{"formula": "VTaBe₂P₂", "sg": "P-6m2", "xc": "MACE-MPA-0 (machine-learned potential)", "remark": "doubtful: it relaxed to a cell whose proportions differ from the given one's by over 8%", "G_VRH [GPa]": 151.4, "aggregate Young's modulus Y (VRH) [GPa]": 352.4, "C11 [GPa]": 405.5, "C12 [GPa]": 86.11, "C13 [GPa]": 87.56, "C33 [GPa]": 268.5}
{"formula": "skutterudite iridium triantimonide", "case": "-2.4% axial strain in the [111] direction", "xc": "DFT (PBEsol)", "remark": "without LO-TO splitting", "top zone-centre optical mode [cm⁻¹]": 219}